First-principles data

When CoRuAl2 (P4/mmm) is calculated with r2SCAN, the electronic density of states near the Fermi level (within about 0.2 eV) is 0.479 states/eV per atom and the average band velocity magnitude at EF is 4.497 10⁵ m/s. When a sheet of HfTiTe₆ is calculated with LDA, the electronic density of states near the Fermi level (within about 0.2 eV) is 0.384 states/eV per atom. We ran PBE on IrCuAl (F-43m, No. 216) and found that its electronic density of states near the Fermi level (within about 0.2 eV) is 0.472 states/eV per atom and its average band velocity magnitude at EF is 4.781 10⁵ m/s. When FeZnSn₈ (C222, No. 21) is calculated with PBEsol, the electronic density of states near the Fermi level (within about 0.2 eV) is 0.532 states/eV per atom, the spin polarisation near the Fermi level is -14.05 % and the max. atomic spin moment ms is 0.889 μ_B. When NbMoRuCo (Pmmm, No. 47) is calculated with r2SCAN, the electronic density of states near the Fermi level (within about 0.2 eV) is 1.013 states/eV per atom and the average band velocity magnitude at EF is 4.608 10⁵ m/s. We ran PBEsol on Zr2V2GeSi (P4mm) and found that its electronic density of states near the Fermi level (within about 0.2 eV) is 0.476 states/eV per atom. We ran PBEsol on Zr₂CO (R-3m, No. 166) and found that its electronic density of states near the Fermi level (within about 0.2 eV) is 0.299 states/eV per atom and its average band velocity magnitude at EF is 6.443 10⁵ m/s. We ran revPBE on Zr₂CTl MAX phase (keeping the Zr₂CSn lattice) and found that its electronic density of states near the Fermi level (within about 0.2 eV) is 0.315 states/eV per atom. We ran PBE on PtPb₃Se₃Te (P4/mmm, No. 123) and found that its electronic density of states near the Fermi level (within about 0.2 eV) is 0.329 states/eV per atom. When Fe₂CoPd (P4/mmm, No. 123) is calculated with PW91, the electronic density of states near the Fermi level (within about 0.2 eV) is 0.639 states/eV per atom, the average band velocity magnitude at EF is 3.553 10⁵ m/s, the spin polarisation near the Fermi level is -55.82 % and the max. atomic spin moment ms is 2.982 μ_B. When MgTiH3 (Cmcm) (on the lattice of MgZrH3) is calculated with AM05, the electronic density of states near the Fermi level (within about 0.2 eV) is 0.376 states/eV per atom. When CoAl₃ (P4/mmm, No. 123) is calculated with r2SCAN, the electronic density of states near the Fermi level (within about 0.2 eV) is 0.396 states/eV per atom and the average band velocity magnitude at EF is 6.269 10⁵ m/s.